DFT results

| Formula | Symmetry | System | Functional | Phonon frequency below which 50% of the heat is carried [cm⁻¹] | Phonon frequency below which 90% of the heat is carried [cm⁻¹] |
|---|---|---|---|---|---|
| triclinic rubidium niobate | - | for T = 300 K | r²SCAN | 84 | 572 |
| SrLaCoO4 | I4mm | at 300 K | r²SCAN+U | 68 | 247 |
| lanthanum hydride oxide (LaHO) | #129 | for T = 300 K | r²SCAN | 58 | 106 |
| ZrPN3 | #15 | for T = 300 K | r²SCAN | 74 | 290 |
| Gd3WO6Cl3 | #176 | for T = 300 K | r²SCAN | 47 | 369 |
| CsW3Br3Cl4 | P-31c | at 300 K | r²SCAN+U+rVV10 | 14 | 33 |
| rutile-type cobaltous fluoride | - | for T = 300 K | r²SCAN+U | 94 | 207 |
| Zr2Pt2GaSb | #122 | for T = 300 K | r²SCAN | 56 | 116 |